(1 0 0)-oriented ordered Hf0.5Zr0.5O2 surface (Cmmm, orthorhombic), slab thickness = 10.2 Å by r2SCAN => average nearest-neighbor distance ⟨d_NN⟩ 2.017 Å, film thickness (nucleus to nucleus) 9.444 Å, shortest interatomic distance 1.957 Å
marcasite-type ruthenium diphosphide, Co substitutional on Ru, substitution level 1/8 by r2SCAN+rVV10 => substitutional energy 0.83 eV
Al2B2PN3 (Pm, monoclinic) by PBEsol => formation energy per atom -0.57 eV/atom
(1 1 0)-oriented B1 yttrium nitride surface, slab thickness = 15.6 Å by PBE => calculated E_g 0.00 eV; vs experiment: bulk YN (Fm-3m): band gap = 1.5 eV
(0 1 0)-oriented CrTaN2 surface (Cm, monoclinic), slab thickness = 6.2 Å by r2SCAN (remark: not the ground state) => DOS near E_F (about ±0.2 eV) 0.475 states/eV per atom, spin polarization ratio near the Fermi energy 1.44 %, highest spin moment of any atom 2.086 Bohr magnetons
(1 1 0)-oriented cubic titanium hydride surface, slab thickness = 4.6 Å by MACE-MPA-0 (machine-learned potential) => surface energy σ 1.84 J/m²
ordered Hf0.8Zr0.2N (R-3m, rhombohedral) by PBEsol => lattice parameter a 3.184 Å, lattice parameter c 39.02 Å
(0 1 0)-oriented Na3Ag2F5 surface (Immm, orthorhombic), slab thickness = 7.3 Å by HSE06@PBE => calculated E_g 3.42 eV
titanium trisulfide, ultrathin sheet by r2SCAN => electron affinity 5.02 eV
ZrSnSe4 (P2/m, monoclinic), Sb substitutional on Se (next to 2 Sn and 1 Zr), substitution level 1/16 by LDA => DOS near E_F (about ±0.4 eV) 0.295 states/eV per atom
TaWO4 (Cmmm, orthorhombic), Br substitutional on O (next to 2 Ta and 1 W), x_Br = 12.5% by PBEsol (remark: doubtful: a reported test of magnetic order or of stability may not show what is said of it) => DOS near E_F (about ±0.4 eV) 0.407 states/eV per atom
(0001)-oriented 1T-Li2MnO2 surface, slab thickness = 15.7 Å by PW91 => highest spin moment of any atom 4.519 Bohr magnetons
Rb2KNaS6 (Cm, monoclinic) by MACE-MPA-0+D3(BJ) (machine-learned potential) (remark: doubtful: the cell and its end members may not have kept one structure) => E_mix (ref. RbKS3 and RbNaS3, both Cmc21) 4.815 meV/atom
BiSbTe3 (R-3m, rhombohedral) by optB88-vdW (remark: doubtful: it includes the strain energy of another functional's geometry) => formation energy per atom -0.16 eV/atom
Na2TaNbO6 (Fm-3m) by PBE (remark: doubtful) => conduction-band effective mass 0.41 m₀
GeSnSSe (R3m), neutral Sn vacancy, 28-atom cell by r2SCAN (remark: doubtful: it relaxed to a cell whose proportions differ from the given one's by over 8%) => calculated maximum gap around the Fermi energy 0.477 eV, calculated HOMO-LUMO energy gap ΔE_HL 0.000 eV
Ti5CN4 (C2/m), neutral Ti vacancy (next to 2 C and 4 N), 30-atom cell, from the pure elements by PBEsol => energy of formation 4.85 eV
CdZn5S4Te2 (Cm, monoclinic) by MACE-MPA-0+D3(BJ) (machine-learned potential) => formation energy per atom -0.65 eV/atom
(1 1 0)-oriented CsCl-type MgSc surface, slab thickness = 7.6 Å by RPBE => calculated E_g 0.00 eV
CoCrS2Br2, sheet by PBE => DOS near E_F (about ±0.4 eV) 0.347 states/eV per atom, spin polarization ratio near the Fermi energy 9.47 %, highest spin moment of any atom 2.977 Bohr magnetons
Ge2SbAsTe5 (P3m1, trigonal), neutral Sb-on-As antisite defect, 36-site supercell, all Δμ = 0 relative to the elemental phases by PET-MAD-S 1.6 (machine-learned potential) (remark: doubtful: it includes the strain energy of another functional's geometry) => energy of formation -0.34 eV
(10-10)-oriented Li6AgZn surface (R-3m, rhombohedral), slab thickness = 3.9 Å by PBE (remark: doubtful: it includes the strain energy of another functional's geometry) => surface energy σ 0.75 J/m²
Mg4Zn4Te7Se (Pm, monoclinic) by PBE => ρ 4.434 g/cm³, average nearest-neighbor distance ⟨d_NN⟩ 2.681 Å, lattice parameter a 7.665 Å, unit-cell edge length b 4.434 Å, lattice parameter c 14.67 Å, interaxial angle β in the conventional cell 90.01 °
(11-20)-oriented HfNbCN surface (P-6m2, hexagonal), slab thickness = 3.7 Å by MACE-MPA-0 (machine-learned potential) => surface energy σ 1.85 J/m²